{"compound": "bare Ru(0001)", "system": "C6H6 adsorbed, 1.01 nm² cell, gas at 10 Pa", "method": "transition-state theory on rev-vdW-DF2//r2SCAN+rVV10", "remark": "this method missed its lab check on desorption", "log₁₀ of the equilibrium fractional surface coverage of the undissociated molecule at 250 °C, reactions excluded": 0.0}